First-principles data

Crystal	Symmetry	System	Method	Remark	Result
alpha-quartz SiO2	P3221	B on Si's site next to Zr on Si's site, charge 0, spin 1/2, about C1 symmetry, nucleus: Si with 4 O at 1.60 to 1.62 Å, 3.32 Å from the atom with the most spin	HSE06	the isotropic part lacks core polarization	A_iso(²⁹Si) 0.58 MHz; ²⁹Si anisotropic hyperfine parameter b (with A∥ = a + 2b) -0.32 MHz
β-Si3N4(10-10) surface terminated with 4.5 NH2 and 4.5 NH per nm²	-	band of the symmetric C-H stretch of CH3 bonded to Si (3 modes per cell) at the reacting site after the step N-H* + SiMe3(NMe2) → N-SiMe3* + HNMe2, slab model with a cell area of 1.3 nm²	PBEsol	not checked against measurements; the product may have lower forms; rough, from few k-points	sum of the two in-plane components of the infrared intensity per cell 13 km/mol
TiTaN2	I41/amd, no. 141	vacancy-mediated Be diffusion, alloy with ordered site occupancy, diffusing atom at a N lattice site, forming a pair with a missing N atom	r²SCAN	not checked against measurements	vacancy–solute binding energy, positive for attraction 0.09 eV
β-phase ZrF4(-111)	-	ligand transfer F* + Zn(C2H5)2 → C2H5* + ZnF(C2H5), which hands C2H5 to a top Zr atom (originally bonded to 6 F), in-plane supercell area: 1.80 nm2	transition-state theory on r²SCAN+rVV10	this method missed its lab check on barriers; a lower path may exist; the products lie above the transition state	log10(k/s⁻¹) from the adsorbed state at 150 °C 6.8; log10(k/s⁻¹) from the adsorbed state at 250 °C 7.6; log10(k/s⁻¹) from the adsorbed state at 350 °C 8.2